First-principles data

At the DFT (LDA) level, a (100) film of Ti2Al3 (slab thickness ca. 8 Å, Miller indices {110} referred to the underlying cubic lattice) shows an electronic density of states near the Fermi level (within about 0.2 eV) of 0.831 states/eV per atom.
According to HISS, monoclinic Zr3Nb4N7 (space group Cm) has an electronic density of states near the Fermi level (within about 0.4 eV) of 0.195 states/eV per atom.
According to DFT-HSE06, a (100) film of Ta3Mo (about 9 Å thick ({110} on the underlying cubic axes), with V for the outermost Mo) has a theoretical Eg of 0.00 eV.
At the OFR2 level, rhombohedral BaScB2O6 (space group R-3) shows an electronic density of states near the Fermi level (within about 0.4 eV) of 0.473 states/eV per atom.
According to DFT-HSE06, a Ge-for-Si substitution (5-fold site) in tetragonal La2VIr4Si3 (space group P-4m2) (substitution level 1/9) (remark: doubtful) has a substitutional energy of 0.65 eV.
According to DFT-r2SCAN, FePt5Ni6 (space group Immm) has an electronic density of states near the Fermi level (within about 0.4 eV) of 0.972 states/eV per atom, a near-EF spin polarization of -59.45 % and a largest atomic spin magnetic moment of 3.330 Bohr magnetons.
At the DFT-HSE06 level, a (001)-oriented surface of tetragonal ZrVGe (space group I4/mmm) (slab thickness = 21.6 Å) shows a workfunction of 2.93 eV.
According to DFT-PBEsol, a neutral H interstitial in La2H5 (space group I41/amd) (28-atom cell) has an electronic density of states near the Fermi level (within about 0.4 eV) of 0.157 states/eV per atom.
According to DFT (LDA), a neutral Au-on-Al antisite (site 2 of 3) in tetragonal Sr2MgAu3Al4 (space group P-4m2) (pure-element reservoirs, 30-atom supercell) (remark: doubtful: it includes the strain energy of another functional's geometry) has a formation energy of 0.59 eV.
According to DFT-HSE06, a neutral P vacancy (next to 3 Hf and 6 Ti) in HfTiP (space group P31m) (27-atom cell, from the pure elements) (remark: doubtful: it includes the strain energy of another functional's geometry) has a formation energy of 4.39 eV.
At the PET-OMat-S (machine-learned potential) level, orthorhombic MnRh6Cd3In2 (space group Cmmm) shows a transverse sound velocity vt of the polycrystalline aggregate of 2.289 km/s and an elastic Debye temperature θD of 300.6 K.
According to B1WC, a neutral missing K atom in cubic K2Pb2O3 (space group I213) (28-atom host supercell) (remark: doubtful) has a total magnetic moment per cell of 0.000 Bohr magnetons and a largest atomic spin magnetic moment of 0.000 Bohr magnetons.
At the PET-OMat-S (machine-learned potential) level, a (100)-oriented surface of monoclinic BaIrCu (space group C2/m) (slab thickness = 21.2 Å) shows a surface energy σ of 0.51 J m⁻².
At the mTASK level, tetragonal MgAlGaSnAs4 (space group I-4) shows a theoretical Eg of 2.12 eV.
According to DFT-r2SCAN, a Na-for-Mn substitution (next to 3 Al and 9 Mn) in rhombohedral Mn5Al8 (substitution level 1/10) has a unit-cell parameter a of 13.04 Å, a c lattice constant of 7.863 Å, an average bond length at the dopant site (12 nearest neighbors) of 2.801 Å and a relative change in volume per atom of 3.660 %.
According to DFT-PBEsol, the (10-10) surface of CsMnBr3 (space group P63/mmc) (13.1 Å film) (remark: not the ground state) has an E_vac − E_VBM of 4.39 eV.